First-principles data

MgLa₂Y [P4mm], +1.6% biaxial strain in the (001) plane, other dimensions held / DFT (PBEsol) / theoretical band gap 0.00 eV